Computed values

ordered K0.5Na1.5ThP2 [No. 164] by r²SCAN+rVV10 -> density 4.42 g/cm³, energy above competing phases 37 meV/atom, cohesive energy 4.10 eV/atom
Hf2ZrB6 [No. 191], H interstitial by r²SCAN -> binding energy of one added H atom -1.75 eV, volume that one added H atom takes up 2.2 Å³, change of the cell's net moment with one H atom added 0.00 μB
sodium molybdate [No. 15] by r²SCAN -> net magnetic moment 0.00 μB per atom
MgPdSn [No. 216] by LDA -> density 6.93 g/cm³, states at Fermi level 0.42 per eV per atom